First-principles data

tetragonal silicon(IV) sulfide by r²SCAN+rVV10 => calculated density 2.35 g/cm³, energy relative to the most stable decomposition products 7 meV per atom, cohesive energy Ec 4.40 eV per atom [measured: SiS2 (Ibam): density = 2020 kg/m³ (298 K), cohesive energy = 4.21 eV per atom (heats of formation)]
PdCa₉Ba₁₇O₂₇ (space group Cm) by PBE0 => calculated density 5.45 g/cm³, energy relative to the most stable decomposition products 116 meV per atom
ZrHf₇O₁₆ (space group P-1) by r²SCAN+rVV10 => calculated density 9.65 g/cm³, energy relative to the most stable decomposition products 0 meV per atom, cohesive energy Ec 7.95 eV per atom
In₄PtSr (space group Cmcm) by r2SCAN => calculated density 8.35 g/cm³, energy relative to the most stable decomposition products -2 meV per atom, cohesive energy Ec 3.46 eV per atom, DOS(EF) 0.32 per eV per atom
monoclinic vanadium(IV) telluride by r²SCAN+rVV10 => calculated density 6.53 g/cm³, energy relative to the most stable decomposition products 93 meV per atom, cohesive energy Ec 3.77 eV per atom, DOS(EF) 0.53 per eV per atom
LiLa3Ge3 (space group Cmcm) by r2SCAN => calculated density 5.82 g/cm³, energy relative to the most stable decomposition products 81 meV per atom, cohesive energy Ec 4.39 eV per atom, DOS(EF) 0.50 per eV per atom
ZnNiSm₄ (space group F-43m) by r2SCAN => calculated density 7.83 g/cm³, DOS(EF) 0.76 per eV per atom
HfTi3P2 (space group I4mm) by r2SCAN => calculated density 6.91 g/cm³, energy relative to the most stable decomposition products 30 meV per atom, cohesive energy Ec 5.69 eV per atom, DOS(EF) 0.47 per eV per atom